Simulation summary

wurtzite AlN, S substitutional on N complexed with an Al vacancy (S_N–V_Al), charge 0, spin 1, about Cs symmetry, nucleus: Al with 4 N at 1.88 to 1.89 Å, 1.89 Å from the atom with the most spin, mean of 2 alike by HSE06 (remark: the isotropic part lacks core polarization) => ²⁷Al Fermi contact coupling A_iso -12.8 MHz, ²⁷Al anisotropic hyperfine constant b (A∥ = a + 2b) 0.62 MHz
theta-Al₂O₃, Hf substitutional on Al complexed with a Si substitutional on Al (Hf_Al–Si_Al), charge +1, spin 1/2, on the Al site with 4 O at a mean 1.77 Å and the Al site with 6 O at a mean 1.93 Å, about Cs symmetry, nucleus: Al with 6 O at 1.84 to 2.01 Å, 4.38 Å from the atom with the most spin by r2SCAN on HSE06 geometries (remark: this charge is never the stable one; the isotropic part lacks core polarization) => ²⁷Al Fermi contact coupling A_iso 35.7 MHz, ²⁷Al anisotropic hyperfine constant b (A∥ = a + 2b) 1.52 MHz